Computed values

crystal; space group; method; remark; largest atomic moment [μB]; magnetisation [T]; size of the spin polarisation at Fermi level [%]; lead of parallel spins over the best other order [meV per magnetic atom]
Cu16Al16Si4O41; P1; r²SCAN+U+rVV10; the magnetic order is undecided; 0.74; 0.03; 100; 0.0